Calculated properties

electron-induced heterolysis GeO(OH)2 → GeO(OH)⁺ + OH⁻ in the gas phase | PBE0-D3(BJ)//ωB97X-D3(BJ) (remark: not checked against measurements) | thermochemical threshold energy at 0 K: 11.57 eV
amorphous Zr4Al3, melt-quenched, atoms at rest | r2SCAN + Kubo-Greenwood on PBEsol geometries (remark: this method missed its lab check on glasses; a learned potential made the glass) | residual resistivity: 190 μΩ cm
a-GaZnO (Ga:Zn = 1:1), Ga atom (neighbours O at 1.83, 1.83 and 1.84 Å; H at 1.63 Å; nearest metal Ga at 2.79 Å; 1.63 Å from the defect) at an O vacancy holding one H (charge +1; as H on metal; the missing O was bonded to 2 Ga and 2 Zn; nearest metals Ga at 1.8 Å, Zn at 2.0 Å, Ga at 2.5 Å, Zn at 2.7 Å and Zn at 2.9 Å) | HSE06 ΔSCF on r2SCAN geometries (remark: not checked against measurements; a learned potential made the glass; without the cell's charged background, about 0.2 eV higher per unit of positive charge) | core-level Ga 2p binding-energy shift (relative to its element's mean in the defect-free film): 0.05 eV
Al(C2H5)2(EtCp) adsorbed on Al/Ni-terminated NiAl(110) | rev-vdW-DF2 (remark: a bond is so stretched that an adsorbate may be little more than its pieces; some starts fell apart, so it may be short-lived) | shortest bond from adsorbate Al to surface Ni: 2.39 Å | shortest bond from adsorbate Al to surface Al: 2.92 Å | shortest bond from adsorbate C to surface Al: 2.49 Å | shortest bond from adsorbate C to surface Ni: 2.09 Å | longest Al-C bond length within the adsorbate: 2.02 Å | longest C-C bond length within the adsorbate: 1.54 Å